CaSrSn$_{2}$O$_{6}$ [No. 225] was studied in GGA-PBEsol, where its bulk modulus equals 160 GPa.
Within PET-OMat-S (machine-learned potential), CrMoC$_{2}$ [No. 166] is found to have a bulk modulus of 252 GPa.
Within PET-OMat-S (machine-learned potential), HfWNb₂Si₄ [Pm] is found to have a bulk modulus of 183 GPa.
Within MACE-MPA-0 (machine-learned potential), Ni$_{5}$CuSb$_{2}$ [No. 38] is found to have a bulk modulus of 146 GPa.